{"compound": "zincblende GeSi", "space_group": "F-43m, cubic", "system": "interstitial Mg (Mg_i), ordered cell, defect charge +2", "method": "HSE06", "radial distance R of the 4 nearest Si atoms from Mg [angstrom]": 2.54, "Mg–Si stretching force constant for the 4 nearest Si neighbors [eV/Å²]": 4.6, "radial distance R of the 6 nearest Ge atoms from Mg [angstrom]": 2.83, "Mg–Ge stretching force constant for the 6 nearest Ge neighbors [eV/Å²]": 1.9}